DFT results

compound	symmetry	case	method	remark	result
reaction Rh(hfac)(CO)2* + O* → Rh(CF3C(O)CC(CF3)O)(CO)2* + OH* on Rh(111) precovered with 7.6 O per nm²	-	1.57 nm² cell, hfac: hexafluoroacetylacetonate	RPBE//rev-vdW-DF2	the layer has a lower arrangement that the search missed; the barrier may be too high, as the path starts above the reactants' lowest state; the layer rearranges into a higher form than its reference, and a lower one may exist; the search may have missed a lower arrangement of the layer; the clean surface's cell may differ in width	ΔΔE_TS (covered − clean, each vs. gas phase) 3.54 eV
IrH(PF3)4(a) → Ir(PF3)4(a) + H(a) on the Ir(111) surface with a preadsorbed phosphorus density of 5.0 atoms/nm²	-	lateral cell area: 1.61 nm²	harmonic transition-state theory on r2SCAN+rVV10//rev-vdW-DF2	the same calculation in rev-vdW-DF2 missed its lab check on clean surfaces' barriers	log₁₀ of the forward rate constant kf (s⁻¹) at 200 °C -1.2; log₁₀ of the forward rate constant kf (s⁻¹) at 300 °C 1.5; log₁₀ of the forward rate constant kf (s⁻¹) at 400 °C 3.3; 300 °C reverse rate constant per site at unit coverages, log10(k/s⁻¹) -4.5; log10 of the reaction probability per incident gas molecule at 300 °C -10.4
ligand-exchange pathway from RhH(CO)4 + In(CH3)3 to Rh(CH3)(CO)4 + InH(CH3)2 in the gas phase	-	-	transition-state theory with Eckart tunneling on r2SCAN-D4//ωB97X-D3(BJ)	not checked against measurements; a far lower saddle may exist	log10 of the high-pressure-limit rate constant (cm³ molecule⁻¹ s⁻¹) at 100 °C -39.8; log10 of the high-pressure-limit rate constant (cm³ molecule⁻¹ s⁻¹) at 200 °C -34.7; log10 of the high-pressure-limit rate constant (cm³ molecule⁻¹ s⁻¹) at 300 °C -31.3; log10 of the high-pressure-limit rate constant (cm³ molecule⁻¹ s⁻¹) at 400 °C -28.9
Ga-doped polar orthorhombic Hf0.25Zr0.75O2 (Pca2₁) with Ga on 6.25% of cation sites and charge-compensating vacancies on 1.56% of O sites	-	0 GPa, Zr23Hf7Ga2O63 quasirandom supercell, single configuration, single domain, 1-axis on the long axis, 3-axis on the polarization vector as defined from cubic fluorite	r2SCAN+rVV10	not checked against measurements	e33 -1.25 C/m²; e31 -1.35 C/m²; e32 -1.76 C/m²; e15 -0.21 C/m²; e24 0.96 C/m²
gas-phase abstraction Ru(C2H5)Cp(CO)2 + O → Ru(C2H4)Cp(CO)2 + OH	-	-	ωB97M-V//ωB97X-D3(BJ)	this method missed its lab check on transition metals' reaction enthalpies	enthalpy change from reactants to products at 298 K -46.9 kJ/mol; molar Gibbs energy change on reaction at 100 °C and a pressure of 1 bar -60.1 kJ/mol; molar Gibbs energy change on reaction at 200 °C and a pressure of 1 bar -64.0 kJ/mol; molar Gibbs energy change on reaction at 300 °C and a pressure of 1 bar -68.0 kJ/mol; molar Gibbs energy change on reaction at 400 °C and a pressure of 1 bar -72.2 kJ/mol
Sb-doped CdTe (F-43m, 9.0×10²⁰ cm⁻³, 6.25% of Te sites substituted)	-	periodically arranged neutral impurities, cell dimensions from r2SCAN+rVV10 for the undoped crystal, no spin-orbit interaction	HSE06 on r2SCAN geometries	not checked against measurements	penetration of the Fermi level into the valence band 0.159 eV; depth of EF below the CB edge 1.560 eV
a single Sn adatom on bare CoSi2(111), ending in a Si-Co-Si trilayer	-	-	RPBE	the same calculation in r2SCAN+rVV10 missed its lab check on barriers	lowest hopping diffusion barrier 0.649 eV
perovskite PbTiO3 with 4 Zr for Ti in 8 formula units	-	one quasi-random cell, stress-free	r2SCAN+rVV10	not checked against measurements	formation energy relative to 0.5 perovskite PbTiO3 + 0.5 perovskite PbZrO3 62.5 meV per formula unit
gaseous Cu(Me-amd)2	-	name: bis(N,N'-dimethylacetamidinato)copper	B2GP-PLYP-D3(BJ)//ωB97X-D3(BJ)	not checked against measurements; a ground state's spin is unsure	AIE 6.94 eV
amorphous In-Ga-Zn oxide (In:Ga:Zn = 2:1:3)	-	O atom (bonded to 1 In, 1 Ga and 1 Zn; 3.84 Å from the defect) at an O vacancy holding two H (charge +2; as one H on metal and a hydroxyl; the missing O was bonded to 2 In and 2 Zn; nearest metals In at 2.1 Å, In at 2.2 Å, Zn at 2.6 Å, Zn at 3.1 Å and Zn at 3.2 Å)	r²SCAN	not checked against measurements; a learned potential made the glass; without the cell's charged background, about 0.2 eV higher per unit of positive charge; with the core hole its sign may differ	ΔEB(O 1s, initial state) with respect to the pristine-film O average 0.19 eV; change in the atom's initial-state O 1s binding energy on introducing the defect 0.13 eV
zinc-blende GaAs	F-43m	Sn on As's site, charge 0, spin 1/2, about C1 symmetry, nucleus: As with 4 Ga at 2.45 to 2.48 Å, 3.98 Å from the atom with the most spin	HSE	probably depends on the cell's size; sensitive to the k-mesh; rough, as it's sensitive to the k-mesh; the sign means little, as η is near 1	eQV_zz/h at the ⁷⁵As nucleus -7.13 MHz; asymmetry parameter of the electric-field-gradient (EFG) tensor 0.99
amorphous phase of In-Ga-Zn-O with 2:1:2 cation stoichiometry	-	Ga atom (bonded to 4 O; 3.62 Å from the defect) at an O vacancy with one H 2.2 Å away (charge -1; as H on metal; the missing O was bonded to 2 In and 1 Zn; the metals nearest to the vacant site are Zn at 1.7 Å, In at 2.0 Å, In at 2.4 Å, Zn at 2.9 Å and Ga at 3.5 Å)	r²SCAN	such values missed their lab check; a learned potential made the glass; metals trap two of the electrons, and in HSE06 such forms are almost never as stable as charge +1	⁷¹Ga quadrupolar coupling constant C_Q -17.9 MHz; EFG tensor asymmetry 0.78